crystal; space group; system; method; remark; result
monoclinic Ti₆C₅; C2/m; (110) surface, film thickness 13.1 Å; LDA; doubtful: it includes the strain energy of another functional's geometry; surface energy 3.1 J/m2
tetragonal CsAgCdTe₂; I-4m2; Zn atom occupying a Cd lattice site, substituted fraction x = 1/5; MACE-MPA-0 (machine-learned potential); -; substitution energy 0.1 eV
rhombohedral LuScB₂O₆; R-3; neutral Sc vacancy, periodic cell with 40 atoms; r²SCAN0; -; "computed widest gap near the Fermi level 5.236 eV; computed gap between filled and empty levels 0.000 eV; net spin moment of the cell 3 μB; largest spin moment on one atom 0.373 μB"
Tl2RuCl2Br4; C2/m; (110) surface, 11.3 Å film; HISS; -; electron affinity 5.3 eV
monoclinic InAsP₂Se₆; P2₁; -; PBEsol; -; volume 25 Å³/atom
tetragonal Mg₂Ga₅; I4/mmm; neutral Mg antisite on the Ga site (9-fold site), 28-atom cell, Ga-rich growth conditions; PET-OMAD-S (machine-learned potential); -; formation energy 0.4 eV
rhombohedral Pd₄Co₃CuO₈; R-3m; -; r2SCAN; -; volume 10 Å³/atom
monoclinic ordered PbZr₀.₅Ti₀.₅O₃; Cm; H atom occupying an O lattice site (next to 2 Zr), substituted fraction x = 1/18; PBEsol; -; largest spin moment on one atom 0.204 μB